First-principles data

## cubic C(100) on orthorhombic SrZrO3(010)
r²SCAN+rVV10 results
separation work: 2.45 J/m²
shortest interfacial contact distance: 1.44 Å

## Fm-3m NbN(100) on Fd-3m C(100)
r²SCAN+rVV10 results
remark: this method failed a lab check: work of separation
separation work: 2.95 J/m²

## trigonal CaMg2As2(0001) on fergusonite GdNbO4(22-1), fit 2
r²SCAN+rVV10 results
separation work: 0.942 J/m²
shortest interfacial contact distance: 1.88 Å
interface dipole Δ: -0.191 eV

## Pm-3m RbAu(110) on P-4m2 InGaSb2(100) [zincblende (110)]
r²SCAN+rVV10 results
separation work: 0.621 J/m²
shortest interfacial contact distance: 2.49 Å
interface dipole Δ: -2.27 eV

## orthorhombic HfGeTe4(010) on rhombohedral Th3N4(01-15)
r²SCAN+rVV10 results
separation work: 0.411 J/m²
shortest interfacial contact distance: 3.31 Å
interface dipole Δ: 0.691 eV

## hexagonal NbN(10-10) on cubic TaC(100)
r²SCAN+rVV10 results
separation work: 1.15 J/m²
shortest interfacial contact distance: 2.18 Å
contact potential difference Φ(film) − Φ(substrate): 1.79 eV

## bcc W(111) on hexagonal MgTe(10-10)
r²SCAN+rVV10 results
remark: this method failed a lab check: work of separation
separation work: 1.91 J/m²

## Pnma YScO3(100) on Fd-3m Si(100), fit 4
r²SCAN+rVV10 results
separation work: 1.53 J/m²
shortest interfacial contact distance: 1.71 Å
interface dipole Δ: -2.05 eV

## hexagonal MoS2(0001) on trigonal Si3N4(10-10)
r²SCAN+rVV10 results
separation work: 0.668 J/m²
shortest interfacial contact distance: 2.31 Å
interface dipole Δ: -0.958 eV

## fcc Au(111) on trigonal Se(10-10)
r²SCAN+rVV10 results
remark: this method failed a lab check: work of separation
separation work: 0.658 J/m²

## I4/mmm Ca4Bi2O(001) on Pnma YF3(010)
r²SCAN+rVV10 results
separation work: 0.451 J/m²
shortest interfacial contact distance: 2.31 Å
interface dipole Δ: 0.102 eV

## tetragonal Cu2ZnGeS4(001) on rhombohedral GeSb2Te4(0001)
r²SCAN+rVV10 results
separation work: 0.473 J/m²
shortest interfacial contact distance: 2.57 Å
interface dipole Δ: 0.429 eV

## rhombohedral Bi3Se4(0001) on tetragonal CoPt(100)
r²SCAN+rVV10 results
separation work: 1.83 J/m²
shortest interfacial contact distance: 2.39 Å
contact potential difference Φ(film) − Φ(substrate): 0.101 eV

## P4/mbm RbAlF4(001) on 4H SiC(11-20)
r²SCAN+rVV10 results
separation work: 0.201 J/m²
shortest interfacial contact distance: 3.17 Å
interface dipole Δ: -0.632 eV

## I41/a CaWO4(001) on P-43m Cu3NbS4(100)
r²SCAN+rVV10 results
separation work: 0.579 J/m²
shortest interfacial contact distance: 1.98 Å
interface dipole Δ: -1.69 eV

## hexagonal NiSb(10-10) on tetragonal ZrO2(001)
r²SCAN+rVV10 results
remark: this method failed a lab check: work of separation
separation work: 0.283 J/m²